We ran r2SCAN+rVV10 on the reaction O-H* + (O)2MoCl3* → (O)3MoCl2* + HCl (later ligand exchange; following O-H* + MoCl5 → O-MoCl4* + HCl and then O-H* + O-MoCl4* → (O)2MoCl3* + HCl; the grafted Mo is bonded to two O of the surface) on amorphous SiO2 with 4.1 OH per nm² (1.45 nm² cell) (remark: one patch of a glass that a learned potential made) and found that its zero-point correction to the activation barrier is -0.11 eV and its zero-point vibrational energy (ZPVE) correction to the reaction energy for forming the separated products is -0.14 eV.
When the reaction GaCH3* → Ga* + CH3* (decomposition of an adsorbed fragment; the group's CH3 moves to a surface Ge atom that is two bonds from its site) bridging the two atoms of one dimer (Ge and Ge) on otherwise clean Si(001)-2×1, with its top layer of Ge (2.36 nm² cell) is calculated with r2SCAN+rVV10 (remark: the surface rearranged as it relaxed), the ZPE correction to Ea (initial state of the path as reference) is -0.04 eV.